{"compound": "alpha-GaN", "system": "gallium-site manganese (MnGa), total magnetic moment 3 μB for q = +1 and 4 μB for q = 0", "method": "HISS", "mass-weighted displacement ΔQ between the charge states (+1/0) [amu^½ Å]": 1.33, "largest displacement of an atom between the charge states (+1/0) [Å]": 0.13}
{"compound": "wurtzite ZnO with 8.33% Ca on the cation sublattice", "system": "(0001) thin film under -2% biaxial strain, one quasirandom Zn44Ca4O48 supercell, monodomain state", "method": "PBEsol", "remark": "not checked against measurements", "elastic constant C11 [GPa]": 192, "elastic constant C12 [GPa]": 125, "elastic constant C13 [GPa]": 115, "elastic constant C33 [GPa]": 225, "elastic constant C44 [GPa]": 30}